Calculated properties

Formula & Space group & Case & Theory & Remark & Formation energy [eV per atom] & experiment \\
\hline
PdAgAuSe & Amm2 & (1+1) SL & PBEsol & - & -0.05 & - \\
Ni2TeSe3S3 & P31m & (1+1) SL & HSE06 & doubtful: it includes the strain energy of another functional's geometry & 0.00 & - \\
Ti2In & Cmcm & - & HSE06 & doubtful: it includes the strain energy of another functional's geometry & -0.17 & - \\
AlGaSe2Te & R3m & - & vdW-DF-cx & doubtful: it includes the strain energy of another functional's geometry & -0.56 & - \\
TiNbCoNiCu2 & P3m1 & (1+1) SL & rev-vdW-DF2 & doubtful: it includes the strain energy of another functional's geometry & -0.09 & - \\
L12 Ni3Sn & Pm-3m & - & r2SCAN & - & -0.14 & Ni3Sn (P63/mmc): formation enthalpy = -97.3 kJ/mol, or -0.252 eV/atom (298 K) \\
dizirconium carbide & P-3m1 & - & PBEsol & - & -0.65 & - \\
ScAuCd & P4/mmm & - & PET-OMat-S (machine-learned potential) & - & -0.51 & - \\